First-principles data

a-InGaZnO<sub>4</sub> model prepared by cooling at 270 K/ps, Ga atom (bonded to 4 O; to 5 O without the defect; 3.27 Å from the defect) at an O vacancy holding one H (charge -1; as H on metal; the missing O was bonded to 2 In and 2 Zn; nearest metals Zn at 1.8 Å, In at 2.1 Å, Zn at 2.1 Å, In at 2.4 Å and Ga at 3.3 Å) by DFT-r2SCAN (remark: such values missed their lab check; a learned potential made the glass; it may ionize in a larger cell; metals trap two of the electrons, and in HSE06 such forms are almost never as stable as charge +1) -> NQCC C_Q for Ga-71 22.1 MHz, asymmetry η<sub>Q</sub> of the quadrupole coupling tensor 0.48
a-Ga<sub>2</sub>O<sub>3</sub>, Ga atom (bonded to 4 O; to 5 O without the defect; 3.95 Å from the defect) at an O vacancy (charge 0; the missing O was bonded to 3 Ga; nearest metals Ga at 1.7 Å, Ga at 1.9 Å, Ga at 3.1 Å, Ga at 3.2 Å and Ga at 3.7 Å) by HSE06 on r²SCAN geometries (remark: such values missed their lab check; a learned potential made the glass; includes a lasting rearrangement of the glass) -> NQCC C_Q for Ga-71 -23.3 MHz